- Sc4FeTe [C2/c], (001) surface, 5.1 Å film: r2SCAN mean NN distance 2.478 Å, z_max − z_min of the slab's atomic positions 3.840 Å, minimum interatomic distance 2.200 Å
- V6WGe [Pm-3], neutral V-on-Ge antisite, 32-atom cell, from the pure elements: r2SCAN+SOC (remark: doubtful: it includes the strain energy of another functional's geometry) energy of formation 1.53 eV